DFT results

At the LDA level, the La3AgAl3Ge2 (10-10) surface (space group No. 189) (slab thickness = 18.9 Å) shows a near-Fermi-level density of states (DOS, window half-width ≈ 0.2 eV) of 0.455 states/eV per atom.
According to PET-OMat-S+D3(BJ) (machine-learned potential), Ta replacing Pt in PtN2 (space group No. 205) (substituted fraction x = 1/8) has a ΔE_sub of -1.01 eV.
According to r2SCAN, the (10-10) surface of Pt3Te2 (space group R32) (7.8 Å film) has a near-Fermi-level density of states (DOS, window half-width ≈ 0.2 eV) of 0.397 states/eV per atom.
At the r2SCAN level, the BaCrS2 (100) surface (space group No. 129) (slab thickness = 6.8 Å) shows a near-Fermi-level density of states (DOS, window half-width ≈ 0.2 eV) of 0.280 states/eV per atom, a spin polarization P close to the Fermi level of 100 % and a max. atomic spin moment ms of 3.781 μ_B.